When the aqueous cleavage of the Si-N bond of Si(OH)3-NHSiH3 (a cluster model of silicon nitride) by HO2⁻ (keeping its O-O bond) (3 further explicit waters, etchant at 1 mol/L, associative path) is calculated with r2SCAN-D4/SMD//B3LYP-D4 (remark: this method missed its lab check; the change with temperature is unreliable; ωB97M-V's Si-N barriers are far below those from measured etch rates), the log10 of the reaction rate per bond in 1/s from the Eyring equation at 80 °C with 1 M etchant is 6.0.
We ran rev-vdW-DF2 on adsorbed AlCl on the (111) surface of nickel (lateral cell area: 0.85 nm²) (remark: not checked against measurements) and found that its average adsorption energy per adsorbate at a coverage of 9.4 nm⁻² (negative if bound) is -3.03 eV and its average adsorption energy per adsorbate at a coverage of 10.6 nm⁻² (negative if bound) is -2.83 eV.
We ran r2SCAN+rVV10 on an unsupported 8-cation-layer (101) slab cleaved from ferroelectric o-HfO2 (Pca21) (polarization along the c axis, (1×2) surface cell, 1 O²⁻ added to the positive side and 1 removed from the negative side per 73 Å²) (remark: not checked against measurements) and found that its bulk-normalized polar displacement at the slab center (component along the bulk polarization) is 111 %, its absolute in-plane polar displacement of the cations with respect to the anions at mid-film is 0.220 Å and its polar displacement of cations relative to anions at the film center, toward the positive surface is 0.232 Å.
When the reaction Zr-O + NH3 → Zr-NH2 + H-O of one molecule with one Zr-O bond in ZrO2 glass (activated complex at one 2.02 Å bond selected for a low-lying TS, attacked Zr centre with 6 O ligands, departing O linked to 3 Zr at 130° and 132° to that bond) is calculated with r2SCAN+rVV10 (remark: a learned potential made the glass; other bonds change too; the attacked bond doesn't fully break), the q_Bader(attacked Zr) is 2.63 e, the Bader charge q(O) of the leaving atom is -1.34 e, the q_Bader(N of the molecule) is -1.46 e and the partial charge (Bader) on the transferred H is 0.55 e.
When CH3CH2CH2CH3 adsorbed on Ir(111) is calculated with rev-vdW-DF2 (remark: this method missed its lab check), the adsorbate binding energy (negative = attractive) is -0.53 eV and the formation energy relative to CH4(g) and H2(g) is 1.42 eV.
When SiHF → SiF + H (gas phase) is calculated with ωB97M-V//ωB97X-D3(BJ) (remark: not checked against measurements), the bond dissociation energy at 0 K is 3.18 eV.
We ran rev-vdW-DF2 on the surface reaction cyclo[CH(O)CH2CH2CHCHCH](ads) → chd(ads) + O(ads) on Ru(10-11) (chd: 1,3-cyclohexadiene) (remark: not checked against measurements) and found that its energy of reaction with all species adsorbed separately is -0.98 eV.
We ran rev-vdW-DF2//r2SCAN+rVV10 on the etch step (*Si)SiH2Cl + H2O(g) → *SiH + SiH2Cl(OH)(g) (H2O breaking the last Si-Si back bond) on Si(111), with one H on each top Si atom (1.15 nm² cell) (remark: not checked against measurements) and found that its initial-state adsorption energy E_ads (negative values indicate binding) is -0.19 eV, its net reaction energy including product desorption, relative to the separated reactants is -0.59 eV, its E(adsorbed products) − E(separated reactants) is -0.78 eV and its desorption energy of the product molecule is 0.19 eV.
When gaseous SnF4(NMe3) (name: tetrafluoro(trimethylamine)tin) is calculated with ωB97X-D3(BJ), the maximum F-Sn-N angle is 180 degrees.
When an N atom (bonded to 2 C, and to Al of the surface) of intact adsorbed pyridine on bare Al(111) surface (adsorbate coverage of 0.91 per nm²) is calculated with RPBE ΔSCF on r2SCAN+rVV10 geometries (remark: not checked against measurements), the core-level N 1s binding-energy shift (relative to N bonded to 2 C in gaseous pyridine, after adding the adsorbate-free surface's work function) is -1.24 eV.
When an O atom (bonded to 1 Ga and 2 Zn; to 1 Ga and 3 Zn without the defect; 2.98 Å from the defect) at interstitial H (charge -1; as H on metal; nearest metals Ga at 1.6 Å, In at 2.1 Å, Zn at 2.6 Å, Zn at 3.2 Å and Zn at 3.3 Å) in amorphous InGaZnO4 quenched at 3 K/ps is calculated with HSE06 on r2SCAN geometries (remark: such values missed their lab check; a learned potential made the glass; usually not the lowest form at this charge; includes a lasting rearrangement of the glass), the oxygen-17 quadrupolar coupling C_Q is 3.29 MHz.
We ran LAK on r2SCAN geometries on a Zn atom (neighbours O at 1.95, 1.96, 2.04 and 2.17 Å; nearest metal Zn at 2.84 Å; 1.99 Å from the defect) at an O vacancy (charge +2; the missing O was bonded to 1 In, 1 Ga and 1 Zn; nearest metals Zn at 2.0 Å, Ga at 2.5 Å, In at 2.5 Å, Zn at 3.2 Å and Ga at 3.6 Å) in amorphous In-Ga-Zn oxide (In:Ga:Zn = 4:2:3) (remark: such values missed their lab check; a learned potential made the glass) and found that its C_Q(⁶⁷Zn) is 33.9 MHz and its electric-field-gradient (EFG) asymmetry η is 0.52.